{"compound": "Nb3 W1", "space_group": "P4/mmm, #123", "system": "on the lattice of WMo3", "method": "PBE", "electronic density of states near the Fermi level (within about 0.2 eV) [states/eV per atom]": 0.972, "average electron speed at the Fermi level [10⁵ m/s]": 6.088, "modulus of rigidity (Hill average) [GPa]": 61.22, "Young's modulus (Voigt–Reuss–Hill average) [GPa]": 171.6, "elastic stiffness constant C11 [GPa]": 367.3, "elastic stiffness constant C12 [GPa]": 272.8}
{"compound": "tetragonal WSi₂", "system": "-3.6% biaxial strain in the (001) plane", "method": "PBEsol", "length of lattice vector a [Å]": 3.089, "lattice parameter c [Å]": 7.941, "mass per unit volume [g/cm³]": 10.52, "average nearest-neighbour interatomic distance [Å]": 2.553, "minimum distance from W to its nearest neighbors [Å]": 2.553, "maximum first-shell W–neighbour separation r_max [Å]": 2.649, "measured": "unstrained WSi2 (tetragonal, I4/mmm): a = 3.212, c = 7.88 Å, density 9.87 g/cm³ (theoretical density)"}
{"compound": "Tb3Fe2Si3", "space_group": "Cmcm", "method": "PBE", "length of lattice vector a [Å]": 4.096, "b lattice parameter [Å]": 10.59, "lattice parameter c [Å]": 13.66}
{"compound": "As1 Cl1 Si1", "space_group": "Ima2, #46", "system": "at 1.5 GPa", "method": "GW (G0W0 from PBE)", "computed energy band gap [eV]": 1.6}
{"compound": "austenitic Ni₂MnGa", "method": "PBEsol", "remark": "without LO-TO splitting", "highest Γ-point phonon frequency [1/cm]": 260}
{"compound": "Ag1 Li1 P2 Y1", "space_group": "Pmmm, #47", "system": "-2% uniaxial strain along [010]", "method": "PET-MAD-S 1.6 (machine-learned potential)", "remark": "doubtful: it relaxed to a cell whose proportions differ from the given one's by over 8%", "strain-induced change in total energy [meV/atom]": 2.871, "uniaxial stress (+ tensile, − compressive) [GPa]": -2.564}
{"compound": "Mg1 Se1", "space_group": "P6₃mc, #186", "method": "r²SCAN+D4", "volume [A^3/atom]": 26}
{"compound": "Nb1 S4 Sn1", "space_group": "P6̄m2, #187", "method": "PBE+D3(BJ)", "remark": "without LO-TO splitting", "highest Γ-point phonon frequency [1/cm]": 367}